First-principles data

GaN, W_i defect, charge +2, spin 1, about Cs symmetry, nucleus: N with 4 Ga at 1.99 to 2.00 Å and 1 W at 2.54 Å, 2.54 Å from the atom with the most spin
functional: r2SCAN on HSE06 geometries
C_Q(¹⁴N): 0.26 MHz
integrated spin magnetization in the atom's Voronoi volume: 0.073 electrons

AlN, nearest-neighbor Ge_Al–Hf_Al pair, charge -1, spin 1/2, about Cs symmetry, nucleus: N with 3 Al at 1.88 to 1.90 Å and 1 Ge at 2.00 Å, 4.11 Å from the atom with the most spin, mean of 2 alike
functional: r2SCAN on HSE06 geometries
C_Q(¹⁴N): 1.44 MHz
integrated spin magnetization in the atom's Voronoi volume: 0.031 electrons

h-BN in P63/mmc, N on B's site next to interstitial H, at the measured lattice, charge 0, spin 1/2, about Cs symmetry, nucleus: N with 1 H at 1.00 Å and 2 B at 1.42 Å, 2.41 Å from the atom with the most spin
functional: DFT-HSE06
remark: the sign means little, as η is near 1
C_Q(¹⁴N): 1.80 MHz
electric field gradient asymmetry parameter: 0.95